First-principles data

Compound & Space group & Case & Functional & Principal ¹³C hyperfine coupling constant of smallest magnitude [MHz] & ¹³C hyperfine tensor eigenvalue with the second-largest absolute value [MHz] & Largest-magnitude principal value of the ¹³C hyperfine tensor [MHz] & Core spin-polarisation contribution to the ¹³C Fermi contact term [MHz] \\
\hline
cubic diamond (carbon) & - & N_C-Sn_C associate, charge 0, spin 1/2, about Cs symmetry, nucleus: C with 4 C at 1.54 to 1.55 Å, 2.52 Å from the atom with the most spin, mean of 2 alike & HSE06 & 11.0 & 11.5 & 15.0 & -0.70 \\
4H-silicon carbide & #186 & Sc_Si defect, 4H polytype, charge 0, spin 1/2, on the quasi-cubic site of Si, about Cs symmetry, nucleus: C with 3 Si at 1.86 to 1.88 Å and 1 Sc at 2.16 Å, with the most spin & HSE06 & 3.18 & 3.32 & 154 & -58.1 \\